Simulation summary

Q: What does r2SCAN give for the (10-12) surface of dhcp Sm [P63/mmc]?
A: The r²SCAN adsorption energy of H is -1.05 eV, the r²SCAN adsorption energy of S is -4.16 eV and the r2SCAN adsorption energy of H relative to that of S is 3.11 eV.

Task: estimate the r2SCAN result for YTa(PO4)2(SO4) [Cc].
Answer: self-trapped electron level depth 2.09 eV and stabilization energy due to electron self-trapping 0.99 eV

Q: What does r2SCANh give for CaTi8Sn15O32 [Cm]?
A: The magnetic moment is 0.00 Bohr magnetons per atom.

Task: estimate the r2SCAN result for B4C [Cm].
Answer: bulk modulus B0 246 GPa
In experiments on B4C (R-3m), the bulk modulus is 240 GPa (ceramic, 298 K, sample density 2514 kg/m3, ultrasonic).

Task: estimate the r2SCAN+rVV10 result for Sc3Sb [Cmcm].
Answer: mean atomic volume 23.4 Å^3/atom

Task: estimate the r2SCAN+D4 result for YAsTe [Pnma].
Answer: enthalpy of formation -1.38 eV atom⁻¹

Task: estimate the r2SCAN result for a (001) slab of Ir2W [Immm].
Answer: WF 4.86 eV

Task: estimate the r2SCAN result for V64MgSi31C32 [P-6m2].
Answer: density ρ 5.25 g/cm^3, energy relative to the most stable decomposition products 48 meV per atom, cohesive energy 5.96 eV atom⁻¹ and total DOS at the Fermi energy 0.49 per eV per atom

Q: What does r2SCAN+rVV10 give for Sn4Y12SiS28 [P1]?
A: The enthalpy of formation is -1.76 eV atom⁻¹.

Task: estimate the PBE0 result for W12Al7NiO48 [P1].
Answer: mean atomic volume 15.6 Å^3/atom

Task: estimate the r2SCAN result for CdAg2SiS4 [Pc] (elements: metals).
Answer: formation energy of the most stable exchange antisite pair 0.23 eV

Task: estimate the r2SCAN+rVV10 result for GaTe [I4/mcm] (remark: with most of the surface rearranged).
Answer: particle elongation (Gibbs–Wulff construction) 2.1, flatness of the equilibrium crystal habit 1, proportion of the equilibrium particle surface occupied by the dominant facet type 93 %, mean specific surface energy of the Wulff polyhedron 0.23 J m-2, formation energy of a 5 nm nanoparticle -0.175 eV atom⁻¹ and Wulff shape sphericity Ψ 0.86

Task: estimate the r2SCAN result for Tm2BaO4 [Pnma].
Answer: mean atomic volume 14.9 Å^3/atom

Task: estimate the r2SCAN result for Al3Nb2 [Fdd2].
Answer: bulk modulus B0 149 GPa

Task: estimate the r2SCAN result for AlTm2Te [Cmcm].
Answer: density ρ 7.90 g/cm^3, energy relative to the most stable decomposition products -24 meV per atom and total DOS at the Fermi energy 0.57 per eV per atom

Task: estimate the r2SCAN+rVV10 result for the (021) surface of Rb2HgSe2 [Pbam] (remark: about 0.8 eV less on a face of like energy).
Answer: χ (semilocal DFT) 2.47 eV and ionization potential (semilocal DFT) 4.59 eV

Task: estimate the r2SCAN result for rock-salt ZrO [Fm-3m].
Answer: density ρ 7.44 g/cm^3, cohesive energy 6.71 eV atom⁻¹ and total DOS at the Fermi energy 0.447 per eV per atom

Q: What does RPA on RPBE's orbitals, for r2SCAN's lowest face give for Al2Ni3Ca [P6/mmm]?
A: The surface energy in the random phase approximation is 1.70 J m-2.

Task: estimate the r2SCAN result for PtNb7 [R-3m].
Answer: mean atomic volume 17.6 Å^3/atom

Q: What does PBEsol give for AlB2-type Ni2Th?
A: The density ρ is 10.98 g/cm^3, the energy relative to the most stable decomposition products is 49 meV per atom and the total DOS at the Fermi energy is 1.12 per eV per atom.

Task: estimate the r2SCAN result for SnMo6S8 [R-3].
Answer: magnetic moment 0.00 Bohr magnetons per atom

Task: estimate the r2SCAN result for Nd2Ce2O7 [Cmcm].
Answer: bulk modulus B0 155 GPa

Q: What does r2SCAN+D4 give for La3N2 [P-3m1]?
A: The bulk modulus B0 is 61 GPa.

Task: estimate the r2SCAN result for a (130) slab of GaZr4N2 [Cmcm].
Answer: surface energy σ 1.68 J m-2

Task: estimate the RPBE result for a (111) slab of Au2AsP2 [C2/m].
Answer: non-dissociative NH3 adsorption energy with the RPBE functional -0.77 eV

Q: What does r2SCAN give for the (101) surface of ZrPd5Si [P4/mmm]?
A: The surface energy σ is 1.75 J m-2.

Task: estimate the HSE06 result for GaCuSiSe4 [I-4].
Answer: theoretical Eg^dir 2.66 eV, theoretical band gap with SOC 2.57 eV, density ρ 4.80 g/cm^3 and energy relative to the most stable decomposition products 18 meV per atom
Measurements on GaCuSiSe4 (tetragonal) find a density of 4.71 g/cm³ (calculated from X-ray cell).

Task: estimate the r2SCAN+rVV10 result for CsSnS3 [P-1].
Answer: STH level depth 1.03 eV and stabilisation energy of the self-trapped hole relative to the delocalised hole 0.436 eV

Task: estimate the PBEsol result for ScO [Pmmn].
Answer: magnetic moment 0.00 Bohr magnetons per atom

Q: What does the study of doping limits (r2SCAN, against HSE06's band edges) give for W2Li2O7 [P-1]?
A: The p-type doping limit relative to the valence band maximum is 2.16 eV.

Task: estimate the r2SCAN result for Rh23CrNb8 [P4/mmm].
Answer: density ρ 11.34 g/cm^3, energy relative to the most stable decomposition products 11 meV per atom, cohesive energy 6.18 eV atom⁻¹ and total DOS at the Fermi energy 0.50 per eV per atom

Task: estimate the revTPSS result for Nb5N6 [P63/mcm].
Answer: magnetic moment 0.00 Bohr magnetons per atom